{"compound": "Sc₂IrIn", "space_group": "P4/mmm, tetragonal", "method": "r2SCAN", "abs(CQ) for In [MHz]": 147, "highest-frequency In NQR line [MHz]": 24.4}
{"compound": "Mg5Zn4", "space_group": "C2/m", "method": "r2SCAN", "zinc 3d occupation number per atom": 10, "centroid of the occupied Zn 3d PDOS (EF = 0) [eV]": -7.63}
{"compound": "Pd₆CuSb", "space_group": "C2/m, monoclinic", "method": "r2SCAN", "average volume per atom [Å3/atom]": 15.2}
{"compound": "Fe₃AsN", "space_group": "I4/mcm, tetragonal", "method": "r2SCAN", "avg. Bader vol. (Fe) [Å^3]": 10.3, "avg. Bader vol. (As) [Å^3]": 18.7, "avg. Bader vol. (N) [Å^3]": 9.9}
{"compound": "CsSn₂VBr₈", "space_group": "P1̄, triclinic", "method": "r2SCAN+U+rVV10", "density-of-states mass of conduction electrons [m0]": 2.6, "effective density of states in the conduction band at 300 K [cm⁻³]": 1.1e+20, "energy difference from the first conduction band to the next with the same spin [eV]": 1.14, "opposite-spin CB edge relative to the overall CB minimum [eV]": 1.28, "effective mass (holes) [m0]": 2.1, "hole DOS mass mdh [m0]": 2.3}
{"compound": "Rb₂CdP₂O₆", "space_group": "R3̄m, rhombohedral", "method": "r2SCAN", "mh (∥ ab) [m0]": 2.0, "hole effective mass along [001] [m0]": 0.78}
{"compound": "Y₂TiGe₂", "space_group": "P4/mbm, tetragonal", "method": "r2SCAN", "yttrium 4d occupation number per atom": 2.1, "centroid of the occupied Y 4d PDOS (EF = 0) [eV]": -1.99, "titanium 3d occupation number per atom": 2.8, "centroid of the occupied Ti 3d PDOS (EF = 0) [eV]": -0.88, "germanium 4s occupation number per atom": 1.3, "centroid of the occupied Ge 4s PDOS (EF = 0) [eV]": -8.61}
{"compound": "Rb₃Hg₂Br₅Cl₂", "space_group": "I4/mmm, tetragonal", "method": "r2SCAN+rVV10", "shortest Hg–Cl bond length [Å]": 2.57, "shortest Hg–Br bond length [Å]": 2.78, "shortest Rb–Cl bond length [Å]": 3.19, "shortest Rb–Br bond length [Å]": 3.55}
{"compound": "Ca4GdO(BO3)3", "space_group": "Cm", "method": "r2SCAN", "avg. Bader vol. (Ca) [Å^3]": 11.8, "avg. Bader vol. (Gd) [Å^3]": 14.9, "avg. Bader vol. (B) [Å^3]": 1.6, "avg. Bader vol. (O) [Å^3]": 15.8}
{"compound": "Dy5Ga3", "space_group": "I4/mcm", "method": "r2SCAN", "bulk modulus [GPa]": 62}
{"compound": "La₂Sc₂Sn₂O", "space_group": "I4/mmm, tetragonal", "method": "r2SCAN", "tin 5s occupation number per atom": 1.3, "centroid of the occupied Sn 5s PDOS (EF = 0) [eV]": -7.53, "tin 5p occupation number per atom": 3.2, "centroid of the occupied Sn 5p PDOS (EF = 0) [eV]": -2.07, "oxygen 2p occupation number per atom": 5.0, "centroid of the occupied O 2p PDOS (EF = 0) [eV]": -5.83}
{"compound": "La₃BeInS₇", "space_group": "P6₃, hexagonal", "method": "r2SCAN", "elastic tensor component C11 [GPa]": 97.6, "elastic tensor component C12 [GPa]": 33.0, "elastic tensor component C13 [GPa]": 37.5, "elastic tensor component C33 [GPa]": 78.3, "elastic tensor component C44 [GPa]": 33.0}
{"compound": "C₄H₁₂Cl₄FeP", "space_group": "P6₃mc, hexagonal", "method": "r2SCAN+rVV10", "avg. Bader vol. (Fe) [Å^3]": 11.1, "avg. Bader vol. (C) [Å^3]": 13.2, "avg. Bader vol. (P) [Å^3]": 6.2, "avg. Bader vol. (H) [Å^3]": 6.3, "avg. Bader vol. (Cl) [Å^3]": 33.1}
{"compound": "La7SbS5", "space_group": "Cmcm", "method": "r2SCAN+rVV10", "⟨q_Bader⟩(La) [e]": 1.40, "⟨q_Bader⟩(Sb) [e]": -1.87, "⟨q_Bader⟩(S) [e]": -1.59}
{"compound": "Sc₆C₂SeS₃", "space_group": "C2/m, monoclinic", "method": "r2SCAN", "shortest Sc–C bond length [Å]": 2.26, "shortest Sc–S bond length [Å]": 2.50, "shortest Sc–Se bond length [Å]": 2.64}
{"compound": "FeNi₆Pt", "space_group": "P6̄m2, hexagonal", "method": "r2SCAN", "magnetization [T]": 1.03, "spin polarization of the density of states at the Fermi level [%]": -74}